MoRu3 in P63/mmc was studied in r²SCAN, where its ρ equals 11.86 g/cc, its mean nearest-neighbour distance equals 2.676 angstrom, its a-axis lattice constant equals 5.463 angstrom, its c equals 4.324 angstrom and its Mo–neighbour distance averaged over the 12 closest atoms equals 2.704 angstrom.

Within r²SCAN, Ga₂Ge₂O₇ in C2/c is found to have a ρ of 4.954 g/cc, a mean nearest-neighbour distance of 1.759 angstrom, an a-axis lattice constant of 7.223 angstrom, a cell parameter along the b axis of 8.015 angstrom, a c of 9.868 angstrom and a lattice parameter β (conventional cell) of 111.4 degrees.